Simulation summary

compound & system & functional & remark & Franck–Condon level for +1 → 0 above the valence band top of 4H-SiC [eV] & energy gained by relaxing the defect in charge state 0 from the geometry of charge state +1 [eV] & Franck–Condon level for 0 → +1 above the valence band top of 4H-SiC [eV] & energy gained by relaxing the defect in charge state +1 from the geometry of charge state 0 [eV] & ΔQ (+1/0) [amu^½ Å] \\
\hline
Si on C's site near the interface of nitrided SiO2 on the polar faces of 4H-SiC & 3.8 Å into the 4H-SiC from interface 1, the Si face, (0001), of 4H-SiC against nitrided SiO2, at a site bonded to 4 Si & HSE06 & one site in one model; this method missed its lab check & 0.67 & 0.38 & -0.03 & 0.32 & 1.0 \\